First-principles data

HfO<sub>2</sub>/SiO<sub>2</sub> gate stack on Si<sub>0.5</sub>Ge<sub>0.5</sub>(001) biaxially strained to Si, model's only Si atom bonded to three Si and one O in the Si0.5Ge0.5 in a stack by PBEsol on HSE06 geometries (remark: atoms' shifts narrowly missed their lab check; one small model of the interface; the alloy is an ordered stand-in; the frozen core made Si's shifts 12% too large in test molecules) → initial-state Si 2p binding-energy shift (relative to the mean line inside the Si0.5Ge0.5) 0.35 eV
atomistic model 2 of SiO<sub>2</sub> on the basal planes of 4H-SiC, model's only Si atom bonded to three C and one H in the 4H-SiC in a stack by PBEsol on HSE06 geometries (remark: atoms' shifts narrowly missed their lab check; one small model of the interface; the frozen core made Si's shifts 12% too large in test molecules) → initial-state Si 2p binding-energy shift (relative to the mean line inside the 4H-SiC) -0.47 eV